First-principles data

Within PBEsol, Sr6AlFeO2 (space group Fm-3m) (remark: doubtful: the cell and its end members may not have kept one structure) is found to have a ΔH_mix relative to Sr3AlO (Pm-3m) and Sr3FeO (Pm-3m) of 5.350 meV per atom.